{"compound": "bare (110) face of tungsten", "system": "Mo(CO)6 adsorbed on a full inhibitor layer of butanal (bound by butanal → C4H7O* + ½ H2; 4.0 per nm²), cell footprint 1.48 nm², gas pressure set to 10 Pa", "method": "transition-state theory on r2SCAN+rVV10", "remark": "not checked against measurements; with estimated vibrations", "log10 of the equilibrium fractional coverage by the intact molecule, ignoring reactions (250 °C)": -9.5}
{"compound": "gas-phase reaction Fe(CO)4(NCMe) → Fe(CO)4 + MeCN", "system": "NCMe: acetonitrile", "method": "ωB97M(2)//PBE0-D3(BJ)", "remark": "this method missed its lab check; far from the other functionals; a ground state's spin is unsure", "bond dissociation enthalpy at 298 K [kJ/mol]": 179.2}
{"compound": "the gas-phase dissociative ionization e⁻ + CuFCl → CuCl + F⁺ + 2 e⁻", "method": "CCSD(T)//ωB97X-D3(BJ)", "remark": "not checked against measurements", "thermochemical threshold energy at 0 K [eV]": 20.67}
{"compound": "Al3Sc", "space_group": "Pm-3m, cubic", "system": "Al vacancy at the coherent twin boundary on (111), mirror-related twin domains", "method": "r2SCAN (VASP)", "remark": "not checked against measurements", "segregation energy (on the site nearest the fault plane, negative if bound) [eV]": -0.136}
{"compound": "gas-phase dissociative ionization e⁻ + styrene → C8H7 (SMILES [CH]=Cc1ccccc1) + H⁺ + 2 e⁻", "method": "PBE0-D3(BJ)//ωB97X-D3(BJ)", "thermochemical threshold energy at 0 K [eV]": 18.22}
{"compound": "amorphous oxide with a metal composition of In:Ga:Zn = 4:2:3", "system": "16 Ga atoms, melt-quench model no. 4, without defects", "method": "LAK on r2SCAN geometries", "remark": "such values missed their lab check; a learned potential made the glass", "mean size of the quadrupole coupling C_Q of ⁷¹Ga (over all) [MHz]": 17.7, "mean size of the quadrupole coupling C_Q of ⁷¹Ga (over the 11 bonded to 4 O) [MHz]": 19.9, "mean size of the quadrupole coupling C_Q of ⁷¹Ga (over the 5 bonded to 5 O) [MHz]": 12.6}
{"compound": "bcc Mo(110) / 4 atomic planes of bcc Ta(110) / bcc W(110) junction", "system": "bottom-up, ≤ 2.7% lattice strain, aligned close-packed directions", "method": "r2SCAN meta-GGA", "remark": "this method missed its lab check; an idealized interface", "work of adhesion (between the lower Mo and the Ta) [J/m²]": 6.00, "work of adhesion (between the Ta and the upper W) [J/m²]": 6.45}
{"compound": "melt-quenched amorphous InGaZnO4 (quench rate 270 K/ps)", "system": "Zn atom (bonded to 4 O; 3.54 Å from the defect) at an O vacancy holding two H (charge 0; as two H on metals; the missing O was bonded to 2 In and 1 Ga; nearest metals Ga at 1.8 Å, In at 2.3 Å, Zn at 2.8 Å, In at 2.9 Å and Zn at 3.5 Å)", "method": "r2SCAN meta-GGA", "remark": "not checked against measurements; a learned potential made the glass; includes a lasting rearrangement of the glass; with the core hole its sign may differ", "initial-state Zn 1s binding-energy shift (relative to its element's mean in the defect-free film) [eV]": -0.27, "initial-state Zn 1s binding-energy shift (relative to the same atom without the defect) [eV]": -0.01}